Calculated properties

## a-InGaZnO$_{4}$ cooled at a rate of 3 × 10¹² K/s, O atom (bonded to 1 In and 3 Zn; 2.63 Å from the defect) at interstitial H (charge -1; as H on metal; nearest metals Zn at 1.6 Å, In at 1.8 Å, In at 3.4 Å, In at 3.4 Å and Zn at 3.4 Å)
LAK on r²SCAN geometries results
remark: such values missed their lab check; a learned potential made the glass; usually not the lowest form at this charge; includes a lasting rearrangement of the glass
¹⁷O quadrupolar coupling constant C_Q: 1.35 MHz